When Ni8Cu6Sb5 (space group I-4) is calculated with DFT (r2SCAN), the bulk elastic modulus is 147 GPa.
When Ti5N2 (space group C2/c) is calculated with DFT (r2SCAN), the elastic shear modulus is 97 GPa and the Young's modulus (Y) is 247 GPa.